Within HSE06 (relaxed in HSE06), vacant O site in amorphous InGaZnO₄ (3 K/ps quench) (EF − E_CBM = 0, Δμ = 0 with respect to ½O₂) (remark: a learned potential made the glass; not checked against measurements) is found to have a standard deviation among samples of the formation energy at the energetically most favorable site, charge +2 of 0.26 eV and a standard deviation among samples of the formation energy at the energetically most favorable site, charge 0 of 0.15 eV.
amorphous indium gallium oxide (In:Ga = 3:1 in atomic ratio) with interstitial hydrogen (EF − E_CBM = 0, Δμ = 0 with respect to ½H₂) was studied in HSE06 (relaxed in HSE06) (remark: a learned potential made the glass; not checked against measurements), where its standard deviation among samples of the formation energy at the energetically most favorable site, charge +1 equals 0.16 eV and its sample-to-sample spread (1σ) in the formation energy at the most stable site for charge -1, taking only the hydride form for charge -1 equals 0.17 eV.
amorphous indium zinc oxide (In:Zn = 1:3 in atomic ratio) with interstitial hydrogen (EF − E_CBM = 0, Δμ = 0 with respect to ½H₂) was studied in HSE (remark: a learned potential made the glass; not checked against measurements), where its standard deviation among samples of the formation energy at the energetically most favorable site, charge +1 equals 0.24 eV and its sample-to-sample spread (1σ) in the formation energy at the most stable site for charge -1, taking only the hydride form for charge -1 equals 0.08 eV.
oxygen vacancy (V_O) in amorphous gallium zinc oxide with Ga:Zn = 1:5 (EF − E_CBM = 0, Δμ = 0 with respect to ½O₂) was studied in HSE06 (relaxed in HSE06) (remark: a learned potential made the glass; not checked against measurements), where its standard deviation among samples of the formation energy at the energetically most favorable site, charge +2 equals 0.25 eV and its standard deviation among samples of the formation energy at the energetically most favorable site, charge 0 equals 0.20 eV.
O-vacancy defect in a-In-Ga-Zn-O of metal composition In:Ga:Zn = 4:1:1 (atomic) (EF − E_CBM = 0, Δμ = 0 with respect to ½O₂) was studied in r²SCAN (remark: a learned potential made the glass; not checked against measurements), where its standard deviation among samples of the formation energy at the energetically most favorable site, charge +2 equals 0.22 eV and its standard deviation among samples of the formation energy at the energetically most favorable site, charge 0 equals 0.13 eV.
Within HSE, amorphous gallium zinc oxide (Ga:Zn = 1:2 in atomic ratio) with interstitial hydrogen (EF − E_CBM = 0, Δμ = 0 with respect to ½H₂) (remark: a learned potential made the glass; not checked against measurements) is found to have a standard deviation among samples of the formation energy at the energetically most favorable site, charge +1 of 0.22 eV and a sample-to-sample spread (1σ) in the formation energy at the most stable site for charge -1, taking only the hydride form for charge -1 of 0.26 eV.
interstitial H in amorphous In-Ga-Zn oxide (In:Ga:Zn = 1:1:2) (Fermi level at the conduction band minimum, against ½H2) was studied in HSE (remark: a learned potential made the glass; not checked against measurements), where its standard deviation among samples of the formation energy at the energetically most favorable site, charge +1 equals 0.15 eV and its sample-to-sample spread (1σ) in the formation energy at the most stable site for charge -1, taking only the hydride form for charge -1 equals 0.21 eV.
interstitial hydrogen in amorphous indium gallium zinc oxide (In:Ga:Zn = 5:1:6) (EF − E_CBM = 0, Δμ = 0 with respect to ½H₂) was studied in DD-PBE0 (remark: a learned potential made the glass; not checked against measurements), where its standard deviation among samples of the formation energy at the energetically most favorable site, charge +1 equals 0.15 eV and its sample-to-sample spread (1σ) in the formation energy at the most stable site for charge -1, taking only the hydride form for charge -1 equals 0.19 eV.
Within HSE, amorphous gallium zinc oxide (Ga:Zn = 2:1 in atomic ratio) with interstitial hydrogen (EF − E_CBM = 0, Δμ = 0 with respect to ½H₂) (remark: a learned potential made the glass; not checked against measurements) is found to have a standard deviation among samples of the formation energy at the energetically most favorable site, charge +1 of 0.16 eV and a sample-to-sample spread (1σ) in the formation energy at the most stable site for charge -1, taking only the hydride form for charge -1 of 0.33 eV.
amorphous indium zinc oxide (In:Zn = 1:1 in atomic ratio) with interstitial hydrogen (EF − E_CBM = 0, Δμ = 0 with respect to ½H₂) was studied in DD-PBE0 (remark: a learned potential made the glass; not checked against measurements), where its standard deviation among samples of the formation energy at the energetically most favorable site, charge +1 equals 0.13 eV and its sample-to-sample spread (1σ) in the formation energy at the most stable site for charge -1, taking only the hydride form for charge -1 equals 0.21 eV.
Within DD-PBE0, O-vacancy defect in a-In-Ga-Zn-O of metal composition In:Ga:Zn = 2:1:3 (atomic) (EF − E_CBM = 0, Δμ = 0 with respect to ½O₂) (remark: a learned potential made the glass; not checked against measurements) is found to have a standard deviation among samples of the formation energy at the energetically most favorable site, charge +2 of 0.38 eV and a standard deviation among samples of the formation energy at the energetically most favorable site, charge 0 of 0.14 eV.
Within DD-PBE0, O-vacancy defect in a-In-Ga-Zn-O of metal composition In:Ga:Zn = 3:1:1 (atomic) (EF − E_CBM = 0, Δμ = 0 with respect to ½O₂) (remark: a learned potential made the glass; not checked against measurements) is found to have a standard deviation among samples of the formation energy at the energetically most favorable site, charge +2 of 0.37 eV and a standard deviation among samples of the formation energy at the energetically most favorable site, charge 0 of 0.14 eV.